Computed values

r2SCAN + spin-orbit coupling gives electron carriers in Ca2AgScTe4 (calcium silver scandium telluride) (space group P2/m) (remark: The undoped crystal's own electrons and holes change the coefficient by 10 μV/K or more up to 10¹⁹ per cm³ at 600 K and up to 10²⁰ at 900 K, and the second set's often at heavier doping and lower temperature too. Those values hang on the gap, and on giving electrons and holes the same relaxation time. r2SCAN usually makes a gap too narrow. HSE06 gives these bands a gap of 0.77 eV) a Seebeck coefficient at 600 K (doping 1e+18 per cm³) of -99 μV/K, a Seebeck coefficient at 600 K (doping 1e+19 per cm³) of -326 μV/K, a Seebeck coefficient at 600 K (doping 1e+20 per cm³) of -184 μV/K and a Seebeck coefficient at 600 K (doping 1e+21 per cm³) of -49 μV/K.